Crystal  Symmetry  Functional  VRH shear modulus G [GPa]  Young's modulus E in the Hill approximation [GPa]  ν_VRH  Polycrystalline longitudinal elastic wave velocity vl [km/s]  Speed of sound (shear waves, polycrystal) [km/s]  Elastic Debye temperature θD [K]
Sn5Se6  C2/m, No. 12  MACE-MPA-0 (machine-learned potential)  16.25  41.39  0.273  3.013  1.683  183.5